First-principles data

At the r2SCAN level, hydrogen interstitial defect in a-In-Si-O, In/Si = 5/1 (charge -1, H bonded to an O whose In neighbours lie at 2.08, 2.18, 2.44 Å, next O at 2.67 Å from the H) (remark: a learned potential made the glass; this method's wavenumbers just missed their lab check) shows a ν_O-H (harmonic) of 3066 1/cm, an O–H bond length of 0.993 Å and a net atomic charge of H from Bader analysis of 0.48 e.